Calculated properties

| Compound | Space group | System | Theory | Remark | Specific surface energy [J/m2] |
|---|---|---|---|---|---|
| MgCd2Te3 | Imm2 | (010) surface, 13.7 Å film | GGA-PBEsol | - | 0.27 |
| BiIn2Te3 (10-10) surface | P-3m1 | 7.7 Å film | MACE-MPA-0 (machine-learned potential) | - | 0.21 |
| FeMo2O8Rb (10-10) surface | P-3m1 | 9.7 Å film | PBEsol+U | doubtful: it includes the strain energy of another functional's geometry | 1.98 |
| TiW3 (100) surface | C2/m | 13.4 Å film | r²SCAN | - | 3.17 |
| CdMg2O4Zn (010) surface | Cm | 5.1 Å film | MACE-MPA-0 (machine-learned potential) | - | 1.03 |
| HfN2Ta (11-20) surface | P-6m2 | 4.5 Å film | GGA-PBEsol | - | 2.72 |
| CaSO4 | F-43m | (110) surface, 6.0 Å film | r²SCAN | doubtful: it includes the strain energy of another functional's geometry | 0.21 |
| rutile O2Sn (001) surface | P4_2/mnm | 6.5 Å film | rigid-ion Morse (force field) | - | 2.42 |